According to WC, the (1 1 0) face of RuFeRhGa (space group F-43m) (t_film = 4.2 Å) (remark: doubtful: it includes the strain energy of another functional's geometry) has an E_surf of 2.36 J/m².